Calculated properties

Task: estimate the MACE-MPA-0 (machine-learned potential) result for NTe [Cmcm] (started as P21/c) (remark: doubtful: it includes the strain energy of another functional's geometry).
Answer: energy relative to the Cmcm phase 5.07 meV/atom